Computed values

Task: estimate the LAK ΔSCF on r²SCAN geometries result for a Zn atom (neighbours O at 1.88, 1.97, 1.98 and 2.17 Å; nearest metal In at 2.90 Å; 3.97 Å from the defect) at interstitial H (charge +1; as a hydroxyl; nearest metals In at 2.5 Å, In at 2.5 Å, In at 3.0 Å, In at 3.0 Å and In at 3.0 Å) in amorphous 5:1:3 indium-gallium-zinc oxide (remark: not checked against measurements; a learned potential made the glass; without the cell's charged background, about 0.2 eV higher per unit of positive charge).
Answer: core-level Zn 2p binding-energy shift (relative to its element's mean in the defect-free film) 0.21 eV

Task: estimate the rev-vdW-DF2 result for Si-terminated TaSi$_{2}$(10$\bar{1}$2) with subsurface interstitial B (most stable subsurface site at depths of 2.15 to 4.3 Å, 1.0 B per nm²) (remark: this method missed its lab check on pure metals).
Answer: absorption energy (B taken from gaseous BH3 minus 3/2 H2, negative if exothermic) -0.31 eV and energy relative to B on the surface 0.68 eV

Q: What does r²SCAN on r²SCAN+rVV10 geometries give for a surface O atom (bonded to Si, and to Hf of the adsorbate; 0.4 Å below the adsorbate-free surface's top heavy atom) beside the adsorbed product of the step Hf-O-H* + AlMe3 → Hf-O-AlMe2* + CH4 (earlier: HfCl4 binds at O-H and loses Cl as HCl, then H2O replaces the grafted group's Cl with OH, releasing HCl (three times)) on α-cristobalite SiO2(101) with 4.9 single silanols per nm² (coverage 0.61 per nm²) (remark: the product may have lower forms)?
A: The Bader charge of O (ground state) is -1.44 e and the Bader charge of O (with the core hole, counting its charge) is -0.82 e.

Task: estimate the ωB97M-V//ωB97X-D3(BJ) result for the gas-phase dissociation TiCp(OH)2⁺ → TiCp(OH)⁺ + OH (remark: not checked against measurements).
Answer: dissociation energy at 0 K 4.03 eV

Q: What does r²SCAN+rVV10 give for HfO$_{2}$, orthorhombic, space group Pbcn (No. 60) (pinned to the (111) surface mesh of the polar phase at +3% biaxial strain, own lowest-energy film orientation) (remark: not checked against measurements)?
A: The shortest edge of the pseudocubic cell is 5.002 Å, the middle edge of the pseudocubic cell is 5.204 Å and the longest edge of the pseudocubic cell is 5.571 Å.

Q: What does PBE0-D3(BJ)//ωB97X-D3(BJ) give for the gas-phase dissociative electron attachment e⁻ + SiMeI2 → SiI2⁻ + CH3 (remark: not checked against measurements)?
A: The thermochemical threshold energy at 0 K is 0.37 eV.

Task: estimate the scalar-relativistic ωB97M-V result for the Be–Sr pair (neutral atoms, isolated) (lowest state found, E(AB) − E(A) − E(B)) (remark: not checked against measurements).
Answer: interaction energy (0.1 Å apart) 10497.4 eV, interaction energy (0.125 Å apart) 7257.7 eV, interaction energy (0.15 Å apart) 5245.0 eV, interaction energy (0.2 Å apart) 3029.2 eV, interaction energy (0.25 Å apart) 1948.6 eV and interaction energy (0.3 Å apart) 1348.9 eV

Q: What does ωB97X-D3(BJ) give for gaseous IrCl3Br (name: bromotrichloroiridium) (remark: a ground state's spin is unsure)?
A: The zero-point energy is 0.128 eV, the lowest harmonic wavenumber is 42 cm-1 and the highest harmonic wavenumber is 412 cm-1.

Q: What does rev-vdW-DF2 give for AlBrCl₂(a) → AlCl₂(a) + Br(a) on the Al-terminated (110) face of Al₃Ta (remark: this method missed its lab check)?
A: The activation barrier from the adsorbed reactant is 0.48 eV and the energy of the transition state relative to the gas-phase reactant is -1.88 eV.

Task: estimate the ωB97M-V//r²SCAN+rVV10 result for Hf(OEt)4 adsorbed on 4H-SiC(0001), with one OH on each top Si atom (coverage 0.56 per nm², reacted: HfC8H21O4 (with H from the surface, on O)) (remark: not checked against measurements; an idealized termination; counts from the monomer, though the vapour can be largely dimers; other products may be lower).
Answer: reactive adsorption energy from the gas (negative if exothermic) -2.05 eV

Q: What does LAK ΔSCF on r²SCAN geometries give for an O atom (neighbours Zn at 1.89 Å (which has 4 O), Zn at 1.94 Å (4 O), Zn at 2.12 Å (5 O), In at 2.14 Å (5 O)) in non-crystalline InGaZnO$_{4}$ formed by cooling at 270 kelvin per picosecond (defect-free quenched configuration #4) (remark: not checked against measurements; a learned potential made the glass)?
A: The core-level O 1s binding-energy shift (relative to its element's mean in the defect-free film) is -0.41 eV.

Q: What does PBEsol ΔSCF on HSE06 geometries give for a Si atom (bonded to 4 O at 1.61 to 1.62 Å; 5.6 Å into the amorphous SiO2 from the interface) in a stack of SiO$_{2}$/4H-SiC(11$\bar{2}$0) system with nitrogen incorporation (remark: atoms' shifts narrowly missed their lab check; one small model of the interface; the frozen core made Si's shifts 12% too large in test molecules; includes this model's interface dipole)?
A: The core-level Si 2p binding-energy shift (relative to the mean line inside the 4H-SiC) is 2.52 eV, the initial-state part of the Si 2p shift (relative to the mean line inside the 4H-SiC) is 0.92 eV and the final-state (screening) part of the Si 2p shift (relative to the mean line inside the 4H-SiC) is 1.60 eV.

Task: estimate the rev-vdW-DF2 result for SiFI/C54-TiSi$_{2}$(111) (Si-terminated) (remark: some starts fell apart, so it may be short-lived).
Answer: shortest bond from adsorbate Si to surface Ti 2.48 Å, shortest bond from adsorbate Si to surface Si 2.56 Å, F-Si bond length within the adsorbate 1.63 Å and Si-I bond length within the adsorbate 2.51 Å

Task: estimate the ωB97M(2) with measured sublimation enthalpies result for the overall reaction Ru(PF$_{3}$)$_{5}$(g) + 15 CH$_{3}$CH$_{2}$OH(g) → Ru(s) + 15 CH$_{3}$CHO(g) + 5 PH$_{3}$(g) + 15 HF(g) (remark: the same calculation in ωB97M-V missed its lab check).
Answer: reaction enthalpy at 298 K 21.03 eV

Task: estimate the DFT-HSE06 result for the As$_{Zr}$ defect in ordered Hf$_{0.5}$Zr$_{0.5}$O$_{2}$ [P2$_{1}$] (ordered phase of the alloy) (remark: the host's gap may be too narrow; this method missed its lab check).
Answer: transition level above valence band (+1/-1) 2.54 eV and transition level below conduction band (+1/-1) 3.21 eV

Task: estimate the LAK on r²SCAN geometries result for an O atom (bonded to 4 Zn at 1.93 to 2.07 Å) in amorphous ternary oxide containing gallium and zinc in a mole ratio of 1 to 5 (defect-free quenched configuration #2) (remark: such values missed their lab check; a learned potential made the glass).
Answer: quadrupole coupling C_Q of ¹⁷O -3.08 MHz

Task: estimate the DFT-PBEsol result for Mg substituting for Hf in a stack of monoclinic HfO$_{2}$(010) sandwiched between Mo(110) electrodes with 5.6 extra O atoms/nm² (7-fold O-coordinated site in m-HfO$_{2}$, 3.2 Å from the electrode's outermost plane at interface 1, 9.4×10¹³ cm⁻²) (remark: one site in one model; only its sign was checked against measurements).
Answer: shift of the electron barrier (positive if the effective work function rises) 0.38 eV

Task: estimate the CCSD(T)-corrected RPA+rSE//r²SCAN+rVV10 result for AlCl3 adsorbed on Si(111), with one CH3 on each top Si atom (coverage 0.87 per nm², intact) (remark: not checked against measurements; counts from the monomer, though the vapour can be largely dimers).
Answer: adsorption energy (negative if bound) -0.51 eV

Task: estimate the rev-vdW-DF2 result for gaseous ZrC8H24N4 in the saturated vapor over solid Zr2(NMe2)8 (molecular crystal, space group C2/c, 2 formula units per primitive cell, hypothetical packing copied from the Hf analogue) (remark: this method missed its lab check on differences between like compounds; melting and decomposition are ignored; this method overstates metal-organics' vapor pressures, on average over tenfold; a very soft mode may overstate the entropy and pressure; this functional's sublimation energies depend on the pseudopotentials).
Answer: mole fraction (at the temperature where the vapor pressure is 1 Torr) 1

Q: What does CCSD(T)//PBE0-D3(BJ) give for the gas-phase reaction ZnCl(NHtBu) → ZnCl(NH2) + Me2C=CH2 (remark: not checked against measurements)?
A: The activation enthalpy at 298 K (one step) is 278.3 kJ/mol.

Task: estimate the r²SCAN ΔSCF on r²SCAN+rVV10 geometries result for a C atom (in C9H17HfN2; bonded to 3 H and N; one of 4 alike) of the adsorbed product of the step HfCp(NMe2)3 → Hf(C5H5)(NMe2)2* + NMe2* on pristine TiN(100) (θ = 0.86 nm⁻²) (remark: not checked against measurements; the program warned about the relaxation's electronic state; the product may have lower forms; the hole is probably overscreened in this small cell).
Answer: core-level C 1s binding-energy shift (relative to C bonded to 3 H and N in gaseous HfCp(NMe2)3, after adding the adsorbate-free surface's work function) -1.46 eV and final-state (screening) part of the C 1s shift (relative to C bonded to 3 H and N in gaseous HfCp(NMe2)3, after adding the adsorbate-free surface's work function) -1.94 eV

Q: What does r²SCAN+rVV10//rev-vdW-DF2 give for the reaction TiF4(g) + 5/2 [AlI3]2(g) + 13/2 H2(g) → Al3Ti(s) + 2 AlF2I(g) + 13 HI(g) (remark: this method missed its lab check, putting depositions too far uphill)?
A: The electronic reaction energy is 14.26 eV, the reaction free energy with each gas at 1 bar (200 °C) is 10.11 eV, the reaction free energy with each gas at 1 bar (300 °C) is 9.35 eV and the reaction free energy with each gas at 1 bar (400 °C) is 8.61 eV.

Task: estimate the RPBE on rescaled r²SCAN geometries result for a free-standing 0.62 nm thick (111) film of Cu [Fm-3m] (3 atomic layers, 300 K, current along [1-21]) (remark: not checked against measurements).
Answer: ballistic conductance per width 9.18 G₀/nm, ballistic conductance per cross-sectional area 1.12 ×10¹⁵ S/m², ratio to the bulk's ballistic conductance per area 1.04 and ratio to the bulk's conductivity (at the same constant relaxation time) 1.04

Task: estimate the harmonic transition-state theory on rev-vdW-DF2 result for the Ir(111) surface reaction step IrCl(CO)$_{3}$(s) + Si(CH$_{3}$)$_{3}$(s) → Ir(CO)$_{3}$(s) + SiCl(CH$_{3}$)$_{3}$(s), with (s) denoting an adsorbed surface species (remark: this method missed its lab check on barriers).
Answer: log10 of the forward rate constant in s⁻¹ (200 °C, per site at unit coverages) -1.0, log10 of the forward rate constant in s⁻¹ (300 °C, per site at unit coverages) 1.4, log10 of the forward rate constant in s⁻¹ (400 °C, per site at unit coverages) 3.1 and log10 of the backward rate constant in s⁻¹ (300 °C, per site at unit coverages) 4.7

Task: estimate the r²SCAN+rVV10 result for wurtzite Al0.75Sc0.25N with Ti on 8.33% of the cation sites and C on 8.33% of the anion sites (stress-free, one quasi-random Al32Sc12Ti4C4N44 cell).
Answer: volume per cation site 22.85 Å³, c/a ratio 1.521 and mean internal parameter u 0.3974

Task: estimate the transition-state theory on HSE06-D3(BJ)//r²SCAN+rVV10 result for the reaction O-[C5H13O2Si]* + MoO2Cl2 → O-MoOCl2(O[C5H13O2Si])* at a full inhibitor layer of trimethoxy(propyl)silane (bound by Si(nPr)(OMe)3 + H* → SiC5H13O2* + CH4O; 2.3 per nm²) on hydroxylated monoclinic ZrO2(-111), with 4.5 bridging OH per nm² (1.33 nm² cell, gas at 10 Pa) (remark: not checked against measurements; from a constrained structure, not a true saddle; other bonds change too; the product can fall back, so it assumes a further step that takes 1 s; the true top may be higher; with estimated vibrations).
Answer: log10 of the net rate per site in s⁻¹, ignoring competing reactions (250 °C) -10.1, log10 of the net rate per site in s⁻¹, ignoring competing reactions (400 °C) -11.1 and log10 of the net rate per site in s⁻¹, ignoring competing reactions (550 °C) -11.8

Q: What does DFT-HSE06 give for La on W's site in free-standing monolayer 2H-WSe2 (remark: such values missed their lab check)?
A: The transition level above valence band (+1/0) is -0.13 eV, the transition level below conduction band (+1/0) is 2.20 eV, the transition level relative to the vacuum level (+1/0) is -5.60 eV, the transition level above valence band (0/-1) is 0.95 eV, the transition level below conduction band (0/-1) is 1.13 eV and the transition level relative to the vacuum level (0/-1) is -4.52 eV.

Q: What does ωB97M-V//ωB97X-D3(BJ) give for the precursor complex for the gas-phase reaction between Al(CH$_{3}$)$_{3}$ and SiH$_{3}$OSiOSiH$_{3}$ giving Al(Si(CH$_{3}$)(OSiH$_{3}$)$_{2}$)(CH$_{3}$)$_{2}$ (singlet; second reactant: a molecular model of a twofold Si, which is a silylene; surface modeled: silica) (remark: not checked against measurements)?
A: The enthalpy at 298 K relative to the separated reactants is -61.6 kJ/mol.

Q: What does ωB97M-V//ωB97X-D3(BJ) give for the gas-phase dissociative ionization e⁻ + RuMe → Ru + CH3⁺ + 2 e⁻ (remark: not checked against measurements; an atom's spin-orbit lowering may be too small)?
A: The thermochemical threshold energy at 0 K is 12.08 eV.

Q: What does r²SCAN ΔSCF on r²SCAN+rVV10 geometries give for a Cl atom (in Cl3Mo; bonded to Mo, and to Si of the surface; one of 3 alike) of reacted MoCl5 (split into Cl3Mo (on Co and Si), Cl (on Co and Si) and Cl (on Si)) on clean Si-Co-Si trilayer-terminated CoSi$_{2}$(111) (θ = 0.91 nm⁻²) (remark: not checked against measurements; other products may be lower)?
A: The core-level Cl 2p3/2 binding-energy shift (relative to Cl bonded to H in gaseous HCl, after adding the adsorbate-free surface's work function) is -3.56 eV, the initial-state part of the Cl 2p3/2 shift (relative to Cl bonded to H in gaseous HCl, after adding the adsorbate-free surface's work function) is 0.54 eV and the final-state (screening) part of the Cl 2p3/2 shift (relative to Cl bonded to H in gaseous HCl, after adding the adsorbate-free surface's work function) is -4.10 eV.

Task: estimate the r²SCAN+rVV10 result for the W$_{i}$ defect in zincblende InP [F$\bar{4}$3m].
Answer: Bader charge of the W atom (defect charge +4) 0.99 e, Bader charge of the W atom (defect charge +3) 0.86 e, Bader charge of the W atom (defect charge +2) 0.70 e and Bader charge of the W atom (defect charge +1) 0.59 e

Q: What does ωB97M(2)//PBE0-D3(BJ) give for the gas-phase reaction Ga(OEt)3 → Ga(OH)(OEt)2 + C2H4 (remark: not checked against measurements)?
A: The activation enthalpy at 298 K (one step) is 257.5 kJ/mol.